Computed values

Bi3As in R3m by r²SCAN+rVV10 -> Bi 6s PDOS per atom integrated over occupied states 1.9, occupied Bi 6s band centre relative to EF -10.88 eV, Bi 6p PDOS per atom integrated over occupied states 3.0, occupied Bi 6p band centre relative to EF -2.80 eV, As 4s PDOS per atom integrated over occupied states 1.8, occupied As 4s band centre relative to EF -10.66 eV
Ba2Cu2Te4O11Br2 in P-1 by r²SCAN+U -> Ba 5p PDOS per atom integrated over occupied states 6.0, Ba 5p-band center vs. VBM (occupied states) -11.10 eV, Cu 3d PDOS per atom integrated over occupied states 9.2, Cu 3d-band center vs. VBM (occupied states) -3.95 eV, Te 5s PDOS per atom integrated over occupied states 1.3, Te 5s-band center vs. VBM (occupied states) -8.76 eV
PdNiLa in P-6m2 by r2SCAN -> Pd 4d PDOS per atom integrated over occupied states 9.3, occupied Pd 4d band centre relative to EF -3.54 eV
NpNa5S5 in C2/m by r2SCAN -> Np 6d PDOS per atom integrated over occupied states 2.6, Np 5f PDOS per atom integrated over occupied states 3.9, Np 5f-band center vs. VBM (occupied states) -0.99 eV, S 3p PDOS per atom integrated over occupied states 4.9, S 3p-band center vs. VBM (occupied states) -1.61 eV
Tutton salt Tl2Ni(SeO4)2·6H2O by r²SCAN+U -> H 1s PDOS per atom integrated over occupied states 0.4, H 1s-band center vs. VBM (occupied states) -7.03 eV, Se 4p PDOS per atom integrated over occupied states 1.4, Se 4p-band center vs. VBM (occupied states) -5.39 eV, O 2p PDOS per atom integrated over occupied states 4.9, O 2p-band center vs. VBM (occupied states) -3.10 eV
Ga7PtBa2 in P-4m2 by r2SCAN -> Ba 5p PDOS per atom integrated over occupied states 5.9, occupied Ba 5p band centre relative to EF -13.48 eV, Pt 5d PDOS per atom integrated over occupied states 9.1, occupied Pt 5d band centre relative to EF -3.07 eV, Ga 4s PDOS per atom integrated over occupied states 1.1, occupied Ga 4s band centre relative to EF -6.38 eV
Pd6In3Ga in P21/m by r2SCAN -> Ga 4s PDOS per atom integrated over occupied states 1.1, occupied Ga 4s band centre relative to EF -7.32 eV, Ga 4p PDOS per atom integrated over occupied states 2.1, occupied Ga 4p band centre relative to EF -3.88 eV
ordered Hg0.25Zn0.75CO3 in R32 by r2SCAN -> Hg 5d PDOS per atom integrated over occupied states 9.9, Hg 5d-band center vs. VBM (occupied states) -4.99 eV, Zn 3d PDOS per atom integrated over occupied states 10, Zn 3d-band center vs. VBM (occupied states) -4.28 eV, C 2p PDOS per atom integrated over occupied states 1.4, C 2p-band center vs. VBM (occupied states) -6.55 eV
Hf2Mn3Ga in P63/mmc by r2SCAN -> Hf 5d PDOS per atom integrated over occupied states 3.1, occupied Hf 5d band centre relative to EF -1.81 eV, Mn 3d PDOS per atom integrated over occupied states 5.6, occupied Mn 3d band centre relative to EF -2.50 eV, Ga 4s PDOS per atom integrated over occupied states 1.2, occupied Ga 4s band centre relative to EF -7.18 eV
HfPdPt in P-3m1 by r2SCAN -> Hf 5d PDOS per atom integrated over occupied states 2.8, occupied Hf 5d band centre relative to EF -3.36 eV, Pd 4d PDOS per atom integrated over occupied states 9.3, occupied Pd 4d band centre relative to EF -3.11 eV, Pt 5d PDOS per atom integrated over occupied states 8.9, occupied Pt 5d band centre relative to EF -4.01 eV
Ag3ScSr2Sb4 in P-4m2 by r²SCAN+rVV10 -> Sb 5p PDOS per atom integrated over occupied states 4.1, occupied Sb 5p band centre relative to EF -3.35 eV
SnRh5As in P4/mmm by r2SCAN -> As 4s PDOS per atom integrated over occupied states 1.5, occupied As 4s band centre relative to EF -12.65 eV, As 4p PDOS per atom integrated over occupied states 3.4, occupied As 4p band centre relative to EF -5.16 eV
MgIO3Cl in Cmce by r²SCAN+rVV10 -> I 5p PDOS per atom integrated over occupied states 2.2, I 5p-band center vs. VBM (occupied states) -5.48 eV, Cl 3p PDOS per atom integrated over occupied states 5.7, Cl 3p-band center vs. VBM (occupied states) -1.12 eV, O 2p PDOS per atom integrated over occupied states 5.0, O 2p-band center vs. VBM (occupied states) -2.78 eV
Al3NdBr12 in P3121 by r²SCAN+rVV10 -> Nd 5d PDOS per atom integrated over occupied states 1.7, Al 3p PDOS per atom integrated over occupied states 1.5, Br 4p PDOS per atom integrated over occupied states 5.3, Br 4p-band center vs. VBM (occupied states) -1.73 eV
AlTmSi in Cmcm by r2SCAN -> Tm 5d PDOS per atom integrated over occupied states 2.3, occupied Tm 5d band centre relative to EF -2.60 eV, Al 3p PDOS per atom integrated over occupied states 2.1, occupied Al 3p band centre relative to EF -4.21 eV, Si 3p PDOS per atom integrated over occupied states 3.0, occupied Si 3p band centre relative to EF -3.14 eV
Au3Sr2 in Immm by r2SCAN -> Au 5d PDOS per atom integrated over occupied states 9.8, occupied Au 5d band centre relative to EF -4.50 eV